Calculated properties

1. ordered Sr0.25Ca0.75S (space group P4/mmm, #123): r²SCAN unit-cell edge length a 4.100 Å, cell parameter along the c axis 11.56 Å, density ρ 2.870 g/cm3, mean nearest-neighbor separation 2.845 Å
2. CaPbSe2 (space group R-3m, #166): HSE06 computed direct gap Eg,dir 2.023 eV
3. Zr5Sn3O16 (space group P1): r²SCAN highest phonon frequency at q = 0 for the cell used in the calculation 767.4 cm^-1, mixing energy relative to ZrO2 and SnO2 in the Pbca structure 13.24 meV/atom
4. GaP3 (space group R-3m, #166): optPBE-vdW formation energy -0.1 eV per atom